Calculated properties

Formula  Symmetry  Functional  Result
ZnZr4N5  Pmm2  r2SCAN-L  net magnetic moment 0.00 μB per atom
SiTeS  P-1  r2SCAN+D4  calculated least direct gap 2.04 eV
La2RuSi3  No. 69  r2SCAN meta-GGA  formation energy -0.77 eV per atom
CsAg2VSe3S  No. 5  r2SCAN meta-GGA  formation energy -0.73 eV per atom